Computed values

We ran r2SCAN on Zn substituting for Ge (next to 4 Ge, 1 Nb, 5 Si and 4 Ti) in Ti3NbGe5Si3 (space group P2) (1 in 15) and found that its density of states within about 0.4 eV of the Fermi energy is 0.336 states/eV per atom.
When a neutral missing nitrogen atom (v_{N}) (next to 3 Hf and 1 Ti) in HfTiN2 (space group R3m) (28-atom supercell) is calculated with HSE06, the density of states within about 0.4 eV of the Fermi energy is 0.276 states/eV per atom.
We ran HSE06 on a neutral missing carbon atom (v_{C}) (site 3 of 3) in Nb2Ti3C5 (space group R-3m) (40-atom supercell) and found that its density of states within about 0.4 eV of the Fermi energy is 0.234 states/eV per atom.
We ran HSE03 on a neutral missing titanium atom (v_{Ti}) in TiPdZn2 (space group F-43m) (32-atom supercell) and found that its density of states within about 0.4 eV of the Fermi energy is 0.465 states/eV per atom.
When D019 WCo3 (space group P63/mmc) is calculated with r2SCAN, the density of states within about 0.4 eV of the Fermi energy is 0.607 states/eV per atom, the spin polarisation of the electronic states near the Fermi level is -2.87 % and the maximum spin magnetic moment on a single atom is 0.731 μB.
We ran v2-sregTM on a neutral Rb vacancy (16-fold site) in Rb5Hg19 (space group I4/m) (24-atom cell) and found that its density of states within about 0.4 eV of the Fermi energy is 0.353 states/eV per atom.
We ran PBEsol on NiPd3Ge4 (space group Cc) and found that its density of states within about 0.4 eV of the Fermi energy is 0.297 states/eV per atom and its enthalpy of mixing ΔH_mix from the Pnma end members NiGe and PdGe is 23.54 meV atom⁻¹.
We ran LDA on Ba2SnSb2 (space group C2/m) and found that its density of states within about 0.4 eV of the Fermi energy is 0.430 states/eV per atom.
We ran HSE12s on Zr5ZnPb3 (space group P63/mcm) and found that its density of states within about 0.4 eV of the Fermi energy is 0.576 states/eV per atom.
When a titanium dopant on a hafnium site (Ti_{Hf}) (site 2 of 2) in Hf2Ta3VC6 (space group P3m1) (1 out of 8) is calculated with PBEsol, the density of states within about 0.4 eV of the Fermi energy is 0.296 states/eV per atom.
We ran r²SCAN+rVV10 on a rhenium dopant on a platinum site (Re_{Pt}) in Pt3In2 (space group P63/mmc) (1 out of 24) and found that its density of states within about 0.4 eV of the Fermi energy is 0.291 states/eV per atom.
When a neutral vanadium-on-gold antisite defect in V2NiAu (space group P4/mmm) (32-atom supercell) is calculated with r²SCAN+rVV10, the density of states within about 0.4 eV of the Fermi energy is 1.019 states/eV per atom.
We ran optB88-vdW on Ti6VSb2 (space group P-62m) and found that its density of states within about 0.4 eV of the Fermi energy is 1.076 states/eV per atom.
We ran PBEsol on a neutral missing cobalt atom (v_{Co}) in YCoSb2 (space group P4/nmm) (32-atom supercell) and found that its density of states within about 0.4 eV of the Fermi energy is 0.599 states/eV per atom, its spin polarisation of the electronic states near the Fermi level is -4.51 %, its net spin magnetic moment per cell is 4.846 μB and its maximum spin magnetic moment on a single atom is 0.873 μB.
We ran r2SCAN on HgPbSn4TeSSe4 (space group Cmmm) and found that its density of states within about 0.4 eV of the Fermi energy is 0.237 states/eV per atom.
We ran HSE06 on a neutral missing gold atom (v_{Au}) (4-fold site) in La2RhAu3Zn4 (space group P-4m2) (30-atom supercell) and found that its density of states within about 0.4 eV of the Fermi energy is 0.489 states/eV per atom.